Computed values

Ba₄Ti₄Ge₅O₂₂ (C2/m) was studied in hybrid DFT (HSE06), where its formation enthalpy equals -2.6 eV atom⁻¹. Ba₂PtGe₃ (P-62m) (NM calculation) was studied in r2SCAN+rVV10, where its formation enthalpy equals -0.7 eV atom⁻¹. Within DFT (r2SCAN), Ni₈Cu₃Ga₄Sn₂Ge₂ (Pm) is found to have a formation enthalpy of -0.2 eV atom⁻¹. Ti2SnO6 (Pbcn) was studied in hybrid DFT (HSE06), where its formation enthalpy equals -2.7 eV atom⁻¹. Within DFT (r2SCAN), Ba2B3C15 (P63/mmc) is found to have a formation enthalpy of -0.1 eV atom⁻¹. SrLaO₂(O₂) (Cm) was studied in DFT (r2SCAN), where its formation enthalpy equals -2.5 eV atom⁻¹. MnGeO₄ (Cmmm) was studied in DFT (r2SCAN), where its formation enthalpy equals -1.9 eV atom⁻¹. Mg₃Ga₃N₅ (P2/m) was studied in hybrid DFT (HSE06), where its formation enthalpy equals -0.6 eV atom⁻¹.